According to HSE06-D3(BJ)//r²SCAN+rVV10, the etch step (*Si)2(*SiF)SiF + F2(g) → (*Si)(*SiF)SiF2 + *SiF (F2 breaking the Si-Si back bond; doped with As; As in place of a subsurface Si, two bonds from the site) on Si(100)-(2×1):F with one F per dimer atom (periodic slab with a lateral area of 1.18 nm²) (remark: a state is metallic, and so sensitive to the k-mesh; for very heavy doping, and the dopant's effect is uncertain by about 0.1 eV; its electronic state is in doubt; its k-points omit Γ, so the gap may be too wide) has a theoretical thin-slab band gap including surface states after the reaction step and removal of any gaseous product of 0.14 eV, a slab HOMO energy vs. vacuum after reaction, with any gas-phase product removed of -5.41 eV and a vacuum-aligned lowest unoccupied level of the product slab, free of gaseous products of -5.27 eV.
At the B3LYP-D4/C-PCM level, the wet-chemical oxidation of the Si-H bond in a Si(GeH3)2(OH)-H cluster representing SiGe by aqueous HO2⁻ (stepwise oxidative pathway, 1 M etchant, 3 added explicit waters) (remark: this method missed its lab check) shows a ΔG(lower → upper point) at T = 25 °C using the barrier-determining pair from ωB97M-V of 68.5 kJ mol⁻¹.
At the PBEsol on r²SCAN geometries level, the four-layer cubic inclusion on (0001) in GaAs in P63mc (both boundaries taken together) (remark: not checked against measurements) shows a fault energy per unit area of -102 mJ/m².
According to r²SCAN+rVV10, a surface Ru atom (bonded to 9 Ru, and to C and Ru of the adsorbate; 0.1 Å above the adsorbate-free surface's top heavy atom; one of 2 alike) beside intact adsorbed (2,4-dimethylpentadienyl)(ethylcyclopentadienyl)ruthenium on bare Ru(0001) (coverage 0.99 per nm²) (remark: partly dissociated, with a bond stretched by over 18%) has a minimum bond distance r_min(Ru–Ru) of 2.61 Å, a largest bond length d(Ru–Ru) of 2.85 Å, a surface–adsorbate Ru–C bond length of 2.14 Å and a Ru–Ru bond distance to the adsorbed species of 2.67 Å.
According to r²SCAN+rVV10, an unsupported (011) nanosheet comprising 8 cationic layers of m-ZrO2 (P21/c) (38 Å² surface cell, 3 H2O added to each of the top and bottom faces) (remark: not checked against measurements) has a cation sublattice layer spacing L1–L2 (L1 at the surface, both faces averaged) of 1.620 Å, a cation sublattice layer spacing L2–L3 (L1 at the surface, both faces averaged) of 2.107 Å, a cation sublattice layer spacing L3–L4 (L1 at the surface, both faces averaged) of 1.598 Å and a cation sublattice layer spacing L4–L5 (L1 at the surface, both faces averaged) of 2.124 Å.
At the transition-state theory on r²SCAN+rVV10 level, MoOCl4 adsorbed on a full inhibitor layer of ethanol (bound by EtOH → C2H5O* + ½ H2; 6.7 per nm²) on clean TiN(100) (lateral cell area: 1.78 nm²) (remark: not checked against measurements; each molecule is taken to wait as the bound ion; the adsorbed precursor is ionized, so this holds only at about one per cell; with estimated vibrations) shows an activation energy for molecular desorption from the Arrhenius equation at 400 °C of 1.63 eV, a log10 of the pre-exponential factor for molecular desorption in s⁻¹ at 400 °C of 16.6, a log10 of the rate coefficient for molecular desorption in s⁻¹ at 250 °C of 0.8, a log10 of the rate coefficient for molecular desorption in s⁻¹ at 400 °C of 4.4 and a log10 of the rate coefficient for molecular desorption in s⁻¹ at 550 °C of 6.6.
At the PBE0-D3(BJ)/SMD//B3LYP-D4 level, aqueous-phase Hf–O bond breaking by the HF2⁻ anion in hafnium silicate modeled by the HfF3-OSi(OH)3 cluster (3 additional explicit H₂O, etchant at 1 mol L⁻¹, path starting with binding of the new group at the metal center) (remark: this method missed its lab check; the metal has fewer neighbors than in many solids, so may react far more easily than its film; the metal may hold too few waters; ωB97M-V's barriers on metals are below measured ones; forms with a further bridge, which can be much lower, were left out) shows a free energy of activation ΔG_act (25 °C, max. rise from reactants or any prior minimum) of 49.1 kJ mol⁻¹ and a per-bond log10 TST rate (rate in s⁻¹) for 1 M etchant at T = 25 °C of 4.2.
According to r2SCAN meta-GGA, C_O in monoclinic HfO2 in P21/c (on O bonded to 3 Hf at 2.08 Å on average, magnetization 1 μB per cell at charge +1 and 0 μB per cell at charge 0, not the lowest-energy form at charge 0) (remark: it has rearranged away from the named sites; one charge is never the lowest (negative U); the carrier changes its orbital on the way; the host also self-traps holes; such barriers missed their lab check, and real ones can be far lower) has a Marcus barrier height for hole trapping at the defect with charge 0 of 0.32 eV.
At the r²SCAN on r²SCAN+rVV10 geometries level, a C atom (bonded to O and 2 C, and to Rh of the surface; C-O 1.40 Å, C-C 1.44 to 1.51 Å, C-surface Rh 2.08 Å) of intact adsorbed hexafluoroacetylacetone (enol) on bare Rh(111) surface (coverage 1.01 × 10¹⁴ cm⁻²) shows a Bader effective charge of carbon in the ground state of 0.49 e, a Bader atomic charge q(C) in the core-hole final state, hole charge counted of -0.52 e and a core-hole-induced increase in the adsorbate's Bader electron count (overestimates CT) of 0.85.
At the RPBE level, InP in F-43m (compressive loading in the [100] direction, uniaxial stress state) shows a true compressive stress at 12% compression of 4.84 GPa, a true compressive stress at 14% compression of 5.30 GPa, a true compressive stress at 16% compression of 5.71 GPa, a true compressive stress at 18% compression of 6.05 GPa, a true compressive stress at 20% compression of 6.33 GPa and a true compressive stress at 22% compression of 6.53 GPa.
At the rev-vdW-DF2 level, SiHOC(CH3)(CHC(CH3)(O)) on Mo(321) shows a q_ads (Bader) of -1.32 e, a change in work function due to adsorption of one adsorbate per 1.11 nm² of -0.67 eV and a highest adsorbate normal-mode frequency (harmonic approximation) of 3075 cm-1.
At the r2SCAN meta-GGA level, an O atom (bonded to 1 In and 3 Zn; to 4 Zn without the defect; 3.73 Å from the defect) at an O vacancy (charge 0; the missing O was bonded to 1 In and 3 Zn; nearest metals Zn at 1.4 Å, Zn at 1.8 Å, In at 2.0 Å, Zn at 2.5 Å and Zn at 3.1 Å) in amorphous ternary oxide containing indium and zinc in a mole ratio of 1 to 3 (remark: not checked against measurements; a learned potential made the glass; the structure isn't a minimum in HSE06; with the core hole its sign may differ) shows an initial-state contribution to the O 1s binding energy shift from the average over O atoms in the defect-free film of 0.42 eV and a ΔE_B(O 1s, initial state) with respect to the same site in the defect-free cell of -0.24 eV.
At the LAK on r²SCAN geometries level, an O atom (bonded to 2 Ga and 1 Zn; 3.30 Å from the defect) at interstitial H (charge -1; as a hydroxyl; nearest metals In at 2.6 Å, Zn at 2.6 Å, Ga at 3.0 Å, Ga at 3.0 Å and Ga at 3.1 Å) in a-InGaZnO4 (low density, 5.24 g/cc) (remark: such values missed their lab check; a learned potential made the glass; metals trap two of the electrons, and in HSE06 such forms are almost never as stable as charge +1; the sign means little, as η is near 1) shows a C_Q (e²qQ/h) of ¹⁷O of 3.73 MHz.
According to ωB97M-V without VV10//ωB97X-D3(BJ), gaseous GeFI3 (name: fluorotriiodogermane) (remark: not checked against measurements) has an isotropic static electronic polarizability of 20.2 Å3.
According to rev-vdW-DF2, Ta(N(CH3)2)2(NH2) adsorbed on N-terminated ε-TaN(10-11) has a q_ads (Bader) of -0.04 e, a change in work function due to adsorption of one adsorbate per 1.12 nm² of -1.18 eV and a highest adsorbate normal-mode frequency (harmonic approximation) of 3389 cm-1.
According to PW6B95-D3(BJ)//ωB97X-D3(BJ), the vapor-phase oxidative addition (OA) step RhCl(PF3)2 + HCl → RhHCl2(PF3)2 (remark: the same calculation in ωB97M-V missed its lab check on activation energies) has an enthalpy of activation at 298 K (singlet pathway, from separated reactants) of -12.6 kJ mol⁻¹.